DFT results

WSi (P2_13), (201) facet; r²SCAN; γ_surf: 2.53 J/m^2